Calculated properties

With DFT-PBEsol, we obtain for tetragonal (P42/nmc) ZrO2 with Y on 6.25% of the cation sites and compensating vacancies on 1.56% of the O sites (clamped to the polar phase's (001) plane at +2% biaxial strain, in its own lowest orientation, one quasi-random Zr30Y2O63 cell) (remark: not checked against measurements; the tetragonal cell is distorted, and is tetragonal only on average) a calculated energy band gap (counting any defect levels) of 4.01 eV.
With HSE06 on r2SCAN+rVV10 geometries, we obtain for the 180° domain wall on the (10$\bar{1}$0) plane in wurtzite AlN (the zigzag inversion boundary IDB*, at -3% biaxial strain across the polar axis) (remark: not checked against measurements; small changes of the gap are unreliable) a calculated energy band gap (of a single domain, on the supercell's k-mesh) of 6.07 eV, a calculated energy band gap (with the walls, on the supercell's k-mesh) of 6.07 eV, a valence-band offset relative to a single domain of -0.02 eV and a conduction band edge energy referenced to the single-domain conduction band edge of -0.03 eV.
Calculations on vacancy-compensated La-doped Pca2₁ Hf$_{0.5}$Zr$_{0.5}$O$_{2}$, La on 6.25% of cation sites and vacancies on 1.56% of O sites ((001) film at +1% biaxial strain, one quasi-random Hf15Zr15La2O63 cell, uniform polarization reversal with the polar and spacer layers swapping roles) with HSE06 on r2SCAN+rVV10 geometries yield a calculated energy band gap (at the transition state) of 4.92 eV.
With HSE06 on r2SCAN+rVV10 geometries, we obtain for polar orthorhombic (Pca21) ZrO2 with Gd on 6.25% of the cation sites and compensating vacancies on 1.56% of the O sites (clamped to the polar phase's (001) plane at 0% biaxial strain, in its own lowest orientation, one quasi-random Zr30Gd2O63 cell) (remark: not checked against measurements; 4f levels left out) a calculated energy band gap (counting any defect levels) of 5.04 eV.
Calculations on Y-substituted Al$_{0.75}$Sc$_{0.25}$N in the layered hexagonal phase, kept flat, with Y at 8.33% cation-site occupancy (clamped to the wurtzite phase's (0001) plane at 0% biaxial strain, one quasi-random Al32Sc12Y4N48 cell) with HSE06 on r2SCAN+rVV10 geometries (remark: this method missed its lab check) yield a calculated energy band gap (counting any defect levels) of 2.56 eV.
With HSE06 on r2SCAN+rVV10 geometries, we obtain for non-centrosymmetric orthorhombic HfO$_{2}$ (Pca2_1) with a cation-site Al fraction of 12.5%, a compensating O-site vacancy fraction of 3.12% and dopant clustering on adjacent sites (stress-free, Hf28Al4O62 cell, uniform polarization reversal with oxygen crossing the cation planes, through Pbcm) a calculated energy band gap (at the transition state) of 5.27 eV.
Calculations on P42/nmc-phase Hf$_{0.5}$Zr$_{0.5}$O$_{2}$ whose cation sites are 3.12% Mg and whose O sites are 1.56% vacant, the vacancies compensating the dopant (clamped to the polar phase's (111) plane at +3% biaxial strain, in its own lowest orientation, one quasi-random Zr16Hf15MgO63 cell) with HSE06 on r2SCAN+rVV10 geometries (remark: not checked against measurements; the tetragonal cell is distorted, and is tetragonal only on average) yield a calculated energy band gap (counting any defect levels) of 5.61 eV.
Calculations on antipolar orthorhombic (Pbca) ZrO2 with Te on 3.12% of the cation sites (stress-free, one quasi-random Zr31TeO64 cell) with DFT-PBEsol (remark: not checked against measurements) yield a calculated energy band gap (counting any defect levels) of 2.95 eV.
With rev-vdW-DF2, we obtain for the AbbA BccB stacking configuration of a parallel InSe bilayer (at -4% biaxial strain, sites lettered from the bottom, anions in capitals) (remark: not checked against measurements) a calculated energy band gap of 1.56 eV.
With DFT-r2SCAN, we obtain for AlN (wurtzite), Li content 4.17% and Ta content 4.17% of cation sites (stress-free, one quasi-random Al44Li2Ta2N48 cell) (remark: the same calculation in HSE06 missed its lab check) a calculated energy band gap (counting any defect levels) of 2.84 eV.
Calculations on Be-doped m-ZrO$_{2}$ (P21/c), 3.12 cat% Be, with 1.56% compensating O vacancies (clamped to the polar phase's (001) plane at -2% biaxial strain, in its own lowest orientation, one quasi-random Zr31BeO63 cell) with DFT-PBEsol (remark: not checked against measurements) yield a calculated energy band gap (counting any defect levels) of 3.58 eV.
Calculations on w-AlN:In with In at 16.7% of cation sites ((0001) film at 0% biaxial strain, one quasi-random Al40In8N48 cell, lowest unconstrained path found for polarization reversal in 48 formula units) with HSE06 on r2SCAN+rVV10 geometries yield a calculated energy band gap (at the transition state) of 3.67 eV.
Calculations on a 5-layer stack of BN in Ab Bc Ab Bc Ca stacking (sites lettered from the bottom, anions in capitals) with rev-vdW-DF2 (remark: not checked against measurements) yield a calculated energy band gap of 4.18 eV.
Calculations on polar orthorhombic (Pca21) ZrO2 with La on 3.12% of the cation sites, Y on 3.12% of the cation sites and compensating vacancies on 1.56% of the O sites (stress-free, one quasi-random Zr30LaYO63 cell, uniform polarization reversal with oxygen crossing the cation planes, through Pbcm) with HSE06 on r2SCAN+rVV10 geometries yield a calculated energy band gap (at the transition state) of 4.82 eV.
Calculations on layered hexagonal (held flat) ZnO with Be on 25% of the cation sites (stress-free, one quasi-random Zn36Be12O48 cell) with DFT (LDA) (remark: the same calculation in HSE06 missed its lab check) yield a calculated energy band gap (counting any defect levels) of 1.74 eV.
With DD-PBE0 on r2SCAN+rVV10 geometries, we obtain for Hf-doped anatase TiO$_{2}$ (1 Hf replacing Ti per 8 f.u.) ((001) film at -2% biaxial strain, space group P-4) (remark: not checked against measurements) a calculated energy band gap of 3.84 eV.
With DFT-PBEsol, we obtain for perovskite SrTiO$_{3}$ with 2 Y substituting for Sr and 1 Sr vacancy per 4 formula units (lowest arrangement found, stress-free, space group Pm) (remark: not checked against measurements) a calculated energy band gap of 2.58 eV.
Calculations on non-polar orthorhombic (Pbcn) HfO2 with La on 3.12% of the cation sites and Nb on 3.12% of the cation sites (stress-free, one quasi-random Hf30LaNbO64 cell) with r2SCAN+rVV10 (remark: not checked against measurements) yield a calculated energy band gap (counting any defect levels) of 4.01 eV.
With r2SCAN+rVV10, we obtain for BaSnO$_{3}$ in its perovskite form ((001) film at -2% biaxial strain, space group I4/mcm) (remark: not checked against measurements) a calculated energy band gap of 2.01 eV.
With HSE06 on r2SCAN+rVV10 geometries, we obtain for a 0°-aligned SnS$_{2}$-on-ZrS$_{2}$ heterobilayer in the AbC AbC registry (sites lettered from the bottom, anions in capitals, strained to a common lattice) (remark: not checked against measurements) a calculated energy band gap of 1.93 eV.
Calculations on tetragonal (P42/nmc) HfO2 with Al on 6.25% of the cation sites and Ta on 6.25% of the cation sites (clamped to the polar phase's (001) plane at +2% biaxial strain, in its own lowest orientation, one quasi-random Hf28Al2Ta2O64 cell) with r2SCAN+rVV10 (remark: not checked against measurements; the tetragonal cell is distorted, and is tetragonal only on average) yield a calculated energy band gap (counting any defect levels) of 4.52 eV.
Calculations on silicon-doped HfO$_{2}$, monoclinic P21/c polymorph, 18.8% cation-site doping (stress-free, one quasi-random Hf26Si6O64 cell) with DFT (LDA) (remark: not checked against measurements; the monoclinic phase is strongly distorted) yield a calculated energy band gap (counting any defect levels) of 3.63 eV.
With HSE06 on r2SCAN+rVV10 geometries, we obtain for anatase TiO$_{2}$ co-doped with 4 Sc and 4 Ta on Ti sites per 8 formula units (lowest arrangement found, stress-free, space group P2/c) (remark: not checked against measurements) a calculated energy band gap of 5.35 eV.
With DFT-PBEsol, we obtain for wurtzite AlN with 16.7% La on the cation sublattice, the La atoms filling neighboring basal planes in turn (stress-free, Al40La8N48 cell) (remark: the same calculation in HSE06 missed its lab check) a calculated energy band gap (counting any defect levels) of 1.52 eV.
With HSE06 on r2SCAN+rVV10 geometries, we obtain for Pb-doped m-HfO$_{2}$ (P21/c), 9.38 cat% Pb, with 4.69% compensating O vacancies (stress-free, one quasi-random Hf29Pb3O61 cell) (remark: not checked against measurements) a calculated energy band gap (counting any defect levels) of 3.90 eV.
With DFT-PBEsol, we obtain for monoclinic (P21/c) Hf0.5Zr0.5O2 with Sc on 6.25% of the cation sites and compensating vacancies on 1.56% of the O sites (clamped to the polar phase's (001) plane at +1% biaxial strain, in its own lowest orientation, one quasi-random Hf15Zr15Sc2O63 cell) (remark: not checked against measurements) a calculated energy band gap (counting any defect levels) of 3.53 eV.
With HSE06 on r2SCAN+rVV10 geometries, we obtain for polar o-Hf$_{0.5}$Zr$_{0.5}$O$_{2}$ co-doped on the cation sublattice with Al (6.25%) and Ta (6.25%) (stress-free, one quasi-random Hf14Zr14Al2Ta2O64 cell, uniform polarization reversal through the tetragonal structure) (remark: the tetragonal structure is distorted) a calculated energy band gap (at the transition state) of 5.42 eV.
With HSE06 on r2SCAN+rVV10 geometries, we obtain for vacancy-compensated Sr-doped Pca2₁ HfO$_{2}$, Sr on 3.12% of cation sites and vacancies on 1.56% of O sites ((001) film at -3% biaxial strain, one quasi-random Hf31SrO63 cell, uniform polarization reversal with oxygen crossing the cation planes, through Pbcm) a calculated energy band gap (at the transition state) of 4.99 eV.
With HSE06 on r2SCAN+rVV10 geometries, we obtain for ZrO$_{2}$:Ti (Pca2₁, Ti on 6.25% of cation sites) (clamped to the polar phase's (001) plane at +1% biaxial strain, in its own lowest orientation, one quasi-random Zr30Ti2O64 cell) (remark: not checked against measurements) a calculated energy band gap (counting any defect levels) of 4.72 eV.
With HSE06 on r2SCAN+rVV10 geometries, we obtain for w-Al$_{0.67}$Sc$_{0.33}$N:B with B at 2.08% of cation sites (stress-free, one quasi-random Al31Sc16BN48 cell) (remark: this method missed its lab check) a calculated energy band gap (counting any defect levels) of 4.10 eV.
Calculations on AlN (wurtzite), Mg content 8.33% and Si content 8.33% of cation sites ((0001) film at +3% biaxial strain, one quasi-random Al40Mg4Si4N48 cell) with DFT (LDA) (remark: the same calculation in HSE06 missed its lab check) yield a calculated energy band gap (counting any defect levels) of 3.23 eV.
Calculations on tetragonal HfO$_{2}$:Zr (P42/nmc, Zr at 50% of cations) (stress-free, one quasi-random Hf16Zr16O64 cell) with HSE06 on r2SCAN+rVV10 geometries yield a calculated energy band gap (counting any defect levels) of 5.95 eV.